At the r2SCAN level, HfWO₄ in P2₁, No. 4 (remark: doubtful) shows a computed band gap of 0.2 eV.
According to LDA, TaVGe₂ in R-3m, No. 166 (remark: not the ground state) has a computed band gap of 0.0 eV.
According to PBE, Sn3Ge3Si4 in Imm2 (+0.75% biaxial strain in the (001) plane) has a computed band gap of 0.0 eV.
According to HSE03, ordered ZrSe₀.₅Te₁.₅ in P3m1, No. 156 (at the lattice parameters of Mo₂SeTe₃) has a computed band gap of 0.0 eV.